* CoRh (Imma): PBE (remark: doubtful: it includes the strain energy of another functional's geometry) formation energy 0.23 eV/atom
* Ca2Mn3O5 (Cmmm): PBE+U formation energy -2.27 eV/atom
* Ga3AlN2P2 (Cmm2): r2SCAN (remark: doubtful: it includes the strain energy of another functional's geometry) formation energy -0.45 eV/atom
* WCrS4 (P-6m2): optB86b-vdW (remark: doubtful: it includes the strain energy of another functional's geometry) formation energy -0.88 eV/atom
* InBN2 (Pmmn): rev-vdW-DF2 formation energy -0.08 eV/atom
* AlGaIn2O6 (Cm): PBE+D3(BJ) (remark: doubtful: it includes the strain energy of another functional's geometry) formation energy -1.92 eV/atom
* LiNaSe2 (P6_3/mmc): r2SCAN formation energy -0.97 eV/atom
* HfNb2TiSi8 (Cm): r2SCAN+rVV10 (remark: doubtful: it includes the strain energy of another functional's geometry) formation energy -0.48 eV/atom